First-principles data

Compound & Symmetry & Case & Theory & Calculated band gap [eV] \\
\hline
MgCd₂SeSTe & Cm & +1% biaxial strain in the (001) plane & DFT-r2SCAN & 1.55 \\
Ga₂AlAsSb₂ & P3m1 & +2.25% uniaxial strain along [0001] & LAK & 0.00 \\